{"formula": "Ti4Cu3PtAl8", "sg": "I4/mmm", "xc": "r²SCAN", "volumetric mass density [g cm⁻³]": 5.616, "average nearest-neighbor distance [Å]": 2.632, "lattice constant a [Å]": 5.743, "lattice constant c [Å]": 14.22, "avg. distance from Cu to its 12 NNs [Å]": 2.675, "avg. distance from Pt to its 12 NNs [Å]": 2.692}
{"formula": "Nb8Ru", "sg": "I4/mmm", "xc": "r²SCAN", "volumetric mass density [g cm⁻³]": 8.967, "average nearest-neighbor distance [Å]": 2.795, "lattice constant a [Å]": 9.783, "lattice constant c [Å]": 3.267, "avg. distance from Nb to its 8 NNs [Å]": 2.832}
{"formula": "Ag3Au2In16Ni3", "sg": "I222", "xc": "r²SCAN", "volumetric mass density [g cm⁻³]": 9.138, "average nearest-neighbor distance [Å]": 2.781, "lattice constant a [Å]": 9.544, "b-axis length [Å]": 9.545, "lattice constant c [Å]": 10.89, "avg. distance from Ag to its 10 NNs [Å]": 2.858}
{"formula": "C2HfMo2N2Ta", "sg": "C2/m", "xc": "r²SCAN", "volumetric mass density [g cm⁻³]": 11.54, "average nearest-neighbor distance [Å]": 2.185, "lattice constant a [Å]": 10.34, "b-axis length [Å]": 3.129, "lattice constant c [Å]": 10.93, "conventional unit cell angle β [°]": 100.9}